Calculated properties

According to r2SCAN on r2SCAN+rVV10 geometries, the reaction S-S + HBr → S-Br + H-S of one molecule with one S-S bond in amorphous GeS2 (at one 2.05 Å bond picked for a low transition state, with the attacked S bonded to 1 S and 1 Ge, and the leaving S to 1 S and 1 Ge at an angle of 101° to the bond) (remark: not checked against measurements; a learned potential made the glass) has an energy of the molecule beside the bond before it reacts (relative to the free gas and the empty glass) of -0.16 eV.
According to r2SCAN on r2SCAN+rVV10 geometries, the reaction C=C + HBr → C(Br)-CH of one molecule with one C=C bond in hydrogenated amorphous carbon (a-C:H, 36 at.% H, C96H54 cell) (at one 1.35 Å bond picked for a low transition state, with the attacked C bonded to 1 H and 2 C, and the double bond's other C to 1 H and 2 C at angles of 118° and 125° to the bond) (remark: not checked against measurements; the glass is a bond-switching model; the molecule is no longer intact at the start) has an energy of the molecule beside the bond before it reacts (relative to the free gas and the empty glass) of -0.40 eV.
At the r2SCAN+rVV10 level, the reaction Si-O + H2S → Si-SH + H-O of one molecule with one Si-O bond in porous methylated silica glass (SiCOH) containing two CH3 groups per three Si (modeled by Si27C18O45H54) (a single typical 1.63 Å bond between the attacked Si (bound to 3 O, 1 C) and the leaving O (bound to 2 Si, bond angle 143°)) (remark: not checked against measurements; the glass is a bond-switching model) shows an energy of the molecule beside the bond before it reacts (relative to the free gas and the empty glass) of -0.35 eV.
At the PBE0-D3(BJ) on r2SCAN+rVV10 geometries level, the reaction Si-C + HCl → Si-Cl + H-C of one molecule with one Si-C bond in amorphous SiC:H with a hydrogen content of 42 at.% (simulation cell Si40C44H60) (at one 1.89 Å Si–C bond chosen for a low-energy product, with the attacked Si bonded to 4 C and the leaving C bonded to 1 H and 3 Si at 84°, 113° and 116° to the bond) (remark: not checked against measurements; the glass is a bond-switching model) shows an energy of the molecule beside the bond before it reacts (relative to the free gas and the empty glass) of -0.01 eV.
At the rev-vdW-DF2 on r2SCAN+rVV10 geometries level, the reaction Ge-O + CH3OH → Ge-OCH3 + H-O of one molecule with one Ge-O bond in GeO2 in the amorphous state (for one representative 1.76 Å Ge–O bond, attacked Ge coordinated by 4 O, leaving O by 2 Ge, Ge–O–Ge angle 116°) (remark: not checked against measurements; a learned potential made the glass) shows an energy of the molecule beside the bond before it reacts (relative to the free gas and the empty glass) of 0.15 eV.
At the r2SCAN+rVV10 level, the reaction Si-N + CH3OH → Si-OCH3 + H-N of one molecule with one Si-N bond in Si2N2O in the amorphous state (attack at Si bearing 1 O and 3 N, one 1.75 Å bond chosen as representative, leaving N attached to 3 Si with its other bonds 87° and 134° from it) (remark: not checked against measurements; a learned potential made the glass; other bonds change too) shows an energy of the molecule beside the bond before it reacts (relative to the free gas and the empty glass) of -0.70 eV.
According to r2SCAN on r2SCAN+rVV10 geometries, the reaction Ga-O + NH3 → Ga-NH2 + H-O of one molecule with one Ga-O bond in Ga2O3 in the amorphous state (one representative bond, d(Ga–O) = 2.01 Å, forming ∠Ga–O–Ga = 112° and 136°, attacked Ga bound to 6 O, leaving O to 3 Ga) (remark: not checked against measurements; a learned potential made the glass; other bonds change too; the search is unsure in glasses with a metal; includes a lasting rearrangement of the glass) has an energy of the molecule beside the bond before it reacts (relative to the free gas and the empty glass) of 1.42 eV.
According to rev-vdW-DF2 on r2SCAN+rVV10 geometries, the reaction Si-O + NH3 → Si-NH2 + H-O of one molecule with one Si-O bond in HfSiO4 in the amorphous state (one site chosen for a low-lying TS, bond length 1.59 Å, attacked Si neighbors: 4 O, leaving O neighbors: 1 Si + 1 Hf, Si–O–Hf angle: 117°) (remark: not checked against measurements; a learned potential made the glass; other bonds change too; the search is unsure in glasses with a metal) has an energy of the molecule beside the bond before it reacts (relative to the free gas and the empty glass) of -1.49 eV.
At the r2SCAN on r2SCAN+rVV10 geometries level, the reaction Ge-Se + NH3 → Ge-NH2 + H-Se of one molecule with one Ge-Se bond in amorphous GeSe (at one 2.51 Å bond picked for a low product, with the attacked Ge bonded to 3 Se, and the leaving Se to 2 Ge at an angle of 101° to the bond) (remark: not checked against measurements; a learned potential made the glass) shows an energy of the molecule beside the bond before it reacts (relative to the free gas and the empty glass) of 0.39 eV.
At the PBE0-D3(BJ) on r2SCAN+rVV10 geometries level, the reaction Si-O + CH3OH → Si-OCH3 + H-O of one molecule with one Si-O bond in amorphous Si36O75H6 cell representing SiO2 with one OH per six silicon atoms (for one 1.63 Å Si–O bond chosen for its low-energy transition state, attacked Si coordinated by 4 O, leaving O by 2 Si, Si–O–Si angle 136°) (remark: not checked against measurements; the glass is a bond-switching model; other bonds change too) shows an energy of the molecule beside the bond before it reacts (relative to the free gas and the empty glass) of -0.18 eV.
According to PBE0-D3(BJ) on r2SCAN+rVV10 geometries, the reaction Si-O + HCl → Si-Cl + H-O of one molecule with one Si-O bond in densified SiO2 glass (for one representative 1.62 Å Si–O bond, attacked Si coordinated by 4 O, leaving O by 2 Si, Si–O–Si angle 137°) (remark: not checked against measurements; the glass is a bond-switching model) has an energy of the molecule beside the bond before it reacts (relative to the free gas and the empty glass) of 1.46 eV.
At the r2SCAN on r2SCAN+rVV10 geometries level, the reaction Si-H + HCl → Si-Cl + H2 of one molecule with one Si-H bond in silicon-rich amorphous SiN:H containing 13 at.% hydrogen (modeled as Si52N56H16) (at one 1.5 Å bond picked for a low transition state and for a low product, with the attacked Si bonded to 1 H, 2 N and 1 Si, and the leaving H to 1 Si) (remark: not checked against measurements; the glass is a bond-switching model) shows an energy of the molecule beside the bond before it reacts (relative to the free gas and the empty glass) of -0.08 eV.
At the PBE0-D3(BJ) on r2SCAN+rVV10 geometries level, the reaction Si-O + HCl → Si-Cl + H-O of one molecule with one Si-O bond in BPSG with an atomic ratio B:P:Si = 3:2:14 (modeled as Si28B6P4O75) (for one 1.62 Å Si–O bond chosen for its low-energy transition state, attacked Si coordinated by 4 O, leaving O by 2 Si, Si–O–Si angle 137°) (remark: not checked against measurements; the glass is a bond-switching model) shows an energy of the molecule beside the bond before it reacts (relative to the free gas and the empty glass) of -0.55 eV.
At the r2SCAN+rVV10 level, the reaction P-O + H2S → P-SH + H-O of one molecule with one P-O bond in Si32P4O74 supercell representing PSG with Si/P = 8 (attack on P in one PO4 unit, breaking a representative 1.56 Å bond to the O that bridges 1 P and 1 Si at 153°) (remark: not checked against measurements; the glass is a bond-switching model) shows an energy of the molecule beside the bond before it reacts (relative to the free gas and the empty glass) of 0.29 eV.
According to rev-vdW-DF2 on r2SCAN+rVV10 geometries, the reaction Si-O + NH3 → Si-NH2 + H-O of one molecule with one Si-O bond in Zn2SiO4 in the amorphous state (for cleavage of an individual 1.63 Å Si–O bond chosen for a low-lying transition state, target Si bearing 4 O, departing O shared by 1 Si and 2 Zn at 112° and 141° to that bond) (remark: not checked against measurements; a learned potential made the glass; other bonds change too; the search is unsure in glasses with a metal; includes a lasting rearrangement of the glass) has an energy of the molecule beside the bond before it reacts (relative to the free gas and the empty glass) of -0.46 eV.
According to r2SCAN+rVV10, the reaction Ge-Se + NH3 → Ge-NH2 + H-Se of one molecule with one Ge-Se bond in GeSe2 in the amorphous state (for one representative 2.35 Å Ge–Se bond, attacked Ge coordinated by 4 Se, leaving Se by 2 Ge, Ge–Se–Ge angle 107°) (remark: not checked against measurements; a learned potential made the glass) has an energy of the molecule beside the bond before it reacts (relative to the free gas and the empty glass) of -0.14 eV.
At the r2SCAN+rVV10 level, the reaction Si-Si + HBr → Si-Br + H-Si of one molecule with one Si-Si bond in hydrogenated amorphous silicon (a-Si:H) containing 10% hydrogen (H12Si108 supercell) (one Si–Si bond (2.43 Å) chosen for a low-lying TS, with 4 Si around the attacked atom and 4 Si around the leaving atom, whose other bonds lie at 94°, 104° and 126° to it) (remark: not checked against measurements; a learned potential made the glass; some cells of the glass have a lower form) shows an energy of the molecule beside the bond before it reacts (relative to the free gas and the empty glass) of -0.42 eV.
According to r2SCAN on r2SCAN+rVV10 geometries, the reaction Si-N + H2 → Si-H + H-N of one molecule with one Si-N bond in amorphous hydrogenated silicon carbonitride (a-SiCN:H) containing 21 at.% hydrogen (Si46N32C26H28 model) (one representative bond, d(Si–N) = 1.79 Å, forming ∠Si–N–Si = 115° and 124°, attacked Si bound to 4 N, leaving N to 3 Si) (remark: not checked against measurements; the glass is a bond-switching model; this glass's gap and easiest reactions may be those of defects) has an energy of the molecule beside the bond before it reacts (relative to the free gas and the empty glass) of 0.58 eV.
At the PBE0-D3(BJ) on r2SCAN+rVV10 geometries level, the reaction Zr-O + HBr → Zr-Br + H-O of one molecule with one Zr-O bond in ZrO2 in the amorphous state (for one 1.96 Å Zr–O bond chosen for its low-energy transition state, attacked Zr coordinated by 6 O, leaving O by 2 Zr, Zr–O–Zr angle 146°) (remark: not checked against measurements; a learned potential made the glass; other bonds change too; the search is unsure in glasses with a metal) shows an energy of the molecule beside the bond before it reacts (relative to the free gas and the empty glass) of 1.06 eV.